DFT results

Task: estimate the GFN1-xTB (tight binding) result for ordered CuCl<sub>0.5</sub>Br<sub>0.5</sub> (space group No. 156).
Answer: B<sub>0</sub> 55 GPa

Task: estimate the MACE-MPA-0 (machine-learned potential) result for Ni<sub>3</sub>InBi (space group No. 187).
Answer: B<sub>0</sub> 99 GPa